Calculated properties

cubic perovskite KNiF3 (kelvin: 300) was studied in UppASD, where its upper band-edge frequency ν_max of the spin-wave spectrum at 300 K equals 24 THz, its upper band-edge frequency ν_max of the spin-wave spectrum at 0 K equals 27.4 THz and its Néel temperature by the dynamics' Monte Carlo equals 636 K. Experiment gives KNiF3 (Pm-3m) a Néel temperature of 246 K (perovskite, single crystal).